First-principles data

According to r2SCAN+rVV10, a free-standing (0001) film of 6 cation layers cut from wurtzite (P63mc) GaN (bare) (remark: not checked against measurements) has an average bond length of 3-fold coordinated N at the negative polar surface of 1.87 Å and a mean atoms-in-molecules (AIM) charge per N atom bonded to 3 cations at the negative (P−) polar face of -1.40 e.
According to r2SCAN+rVV10, a substrate-free film of 8 cation layers cut parallel to (10-10) from a wurtzite-type AlN crystal (P63mc) (zero adsorbate coverage) (remark: not checked against measurements) has a mean bond length of surface nitrogen with 3 cation neighbours of 1.80 Å, a mean Bader charge of 3-coordinate nitrogen at the surface of -2.33 e, a mean bond length of surface nitrogen with 4 cation neighbours of 1.88 Å and a mean Bader charge of 4-coordinate nitrogen at the surface of -2.43 e.